According to PBEsol+D3, NaBiS2 (sodium bismuth sulfide) [P4/mmm] (remark: doubtful: it includes the strain energy of another functional's geometry) has a ΔE vs. I41/amd order of 73.63 meV/atom.